amorphous InGaZnO4 of low density (4.75 g/cm³), In atom (bonded to 6 O at 2.08 to 2.54 Å), defect-free, quenched sample 4
functional: r2SCAN with semicore states
remark: such values missed their lab check, which had only other elements; a learned potential made the glass
quadrupole coupling C_Q of ¹¹⁵In: -164 MHz